* AgAlGeO4 [No. 82]: r2SCAN meta-GGA dominant Raman mode frequency 423 cm-1, percentage contribution of the strongest mode to the total integrated Raman intensity 51, scattering efficiency per unit path length and solid angle of the strongest Raman peak 110 ×10⁻⁹ per cm per sr, total Raman scattering efficiency 220 ×10⁻⁹ per cm per sr, Tr(ε∞)/3 3.05
* ClO8Pr3Si2 [No. 15]: r2SCAN meta-GGA dominant Raman mode frequency 837 cm-1, percentage contribution of the strongest mode to the total integrated Raman intensity 16, scattering efficiency per unit path length and solid angle of the strongest Raman peak 36 ×10⁻⁹ per cm per sr, total Raman scattering efficiency 220 ×10⁻⁹ per cm per sr, Tr(ε∞)/3 3.52